DFT results

We ran r2SCAN on KRbNaInF6 (F-43m) and found that its highest phonon frequency at q = 0 for the cell used in the calculation is 524.5 1/cm.
We ran HSE06 on CdZn5STe3Se2 (Cm) and found that its highest phonon frequency at q = 0 for the cell used in the calculation is 295.6 1/cm and its mixing enthalpy with respect to Cm CdZn5SSe5 and Cm CdZn5STe5 is 14.31 meV atom⁻¹.
When Na2HgBr3Cl (Amm2) is calculated with r2SCAN, the highest phonon frequency at q = 0 for the cell used in the calculation is 203.4 1/cm and the mixing enthalpy with respect to Cmmm Na2HgBr4 and Cmmm Na2HgCl4 is 5.026 meV atom⁻¹.
When Cs2Rb4OTe2 (C2/m) is calculated with r2SCAN+D3(BJ)-ATM, the highest phonon frequency at q = 0 for the cell used in the calculation is 259.2 1/cm and the mixing enthalpy with respect to P-3m1 Cs6OTe2 and P-3m1 Rb6OTe2 is 5.680 meV atom⁻¹.
When NaTlSe3 (Cm) is calculated with PBEsol, the highest phonon frequency at q = 0 for the cell used in the calculation is 219.3 1/cm.
We ran PBEsol on InVO4 (I41/amd) and found that its highest phonon frequency at q = 0 for the cell used in the calculation is 908.7 1/cm.
We ran PBEsol on Y2CO (R-3m) and found that its highest phonon frequency at q = 0 for the cell used in the calculation is 562.5 1/cm.
We ran SevenNet-0 (machine-learned potential) on RuNi2Ge3 (P4/mmm) and found that its highest phonon frequency at q = 0 for the cell used in the calculation is 214.3 1/cm.
When MnFeAl (Fmm2) is calculated with PET-OMat-S (machine-learned potential), the highest phonon frequency at q = 0 for the cell used in the calculation is 363.1 1/cm.
When ordered Sn0.25Ge0.75O (P1) is calculated with rVV10, the highest phonon frequency at q = 0 for the cell used in the calculation is 532.8 1/cm and the mixing enthalpy with respect to Pca21 GeO and Pca21 SnO is -6.916 meV atom⁻¹.
When Rb2KIrBr6 (Fm-3m) is calculated with HSE06, the highest phonon frequency at q = 0 for the cell used in the calculation is 225.1 1/cm.
When K2AgF5 (P4/mmm) is calculated with PBEsol, the highest phonon frequency at q = 0 for the cell used in the calculation is 516.6 1/cm.
When Ba2CaTa2O8 (R-3m) is calculated with SevenNet-0 (machine-learned potential), the highest phonon frequency at q = 0 for the cell used in the calculation is 886.7 1/cm.
We ran HISS+SOC on CsKLi2Cl4 (Cmmm) and found that its highest phonon frequency at q = 0 for the cell used in the calculation is 217.9 1/cm.
We ran MACE-MPA-0 (machine-learned potential) on FeNi3 (I4/mmm) and found that its highest phonon frequency at q = 0 for the cell used in the calculation is 255.2 1/cm.
When Cs2NaLuF6 (Fm-3m) is calculated with HISS+SOC, the highest phonon frequency at q = 0 for the cell used in the calculation is 481.8 1/cm.
We ran HSE06 on ordered Rb1.5Na1.5As (R-3m) and found that its highest phonon frequency at q = 0 for the cell used in the calculation is 275.3 1/cm.
We ran r2SCAN on B2AsP (P-4m2) and found that its highest phonon frequency at q = 0 for the cell used in the calculation is 780.0 1/cm and its mixing enthalpy with respect to F-43m BP and F-43m BAs is 15.96 meV atom⁻¹.
When BaMgSO (P21/m) (constrained to the BaMnSO lattice) is calculated with r2SCAN, the highest phonon frequency at q = 0 for the cell used in the calculation is 674.9 1/cm.
When Sr2MnCdO2Se2 (Cm) (constrained to the Sr2MnZnO2Se2 lattice) is calculated with PBEsol, the highest phonon frequency at q = 0 for the cell used in the calculation is 616.9 1/cm and the highest spin moment of any atom is 3.497 μB.
We ran r2SCAN on Sr4Zr3PbO12 (P-1) and found that its highest phonon frequency at q = 0 for the cell used in the calculation is 763.2 1/cm and its mixing enthalpy with respect to Pnma SrZrO3 and Pnma SrPbO3 is 0.791 meV atom⁻¹.
We ran HSE06 on TlInPbBr2I2 (Cm) and found that its highest phonon frequency at q = 0 for the cell used in the calculation is 113.4 1/cm and its mixing enthalpy with respect to C2/m In2PbBr2I2 and C2/m Tl2PbBr2I2 is -0.314 meV atom⁻¹.
We ran SevenNet-0 (machine-learned potential) on MgAu4Sn (F-43m) and found that its highest phonon frequency at q = 0 for the cell used in the calculation is 201.8 1/cm.
We ran AM05 on Zn2SnGeP4 (I-4) and found that its highest phonon frequency at q = 0 for the cell used in the calculation is 371.6 1/cm.